DFT results

We ran DFT (r2SCAN) on Pd_Al in zinc blende AlP (F-43m, #216) and found that its Q_Bader(Pd), q = -1 is -0.02 e and its Q_Bader(Pd), q = -2 is -0.13 e.

When Pd_i in MgAl2O4 spinel is calculated with DFT (r2SCAN) (remark: the guest may have taken a host atom's site), the Q_Bader(Pd), q = +4 is 1.50 e.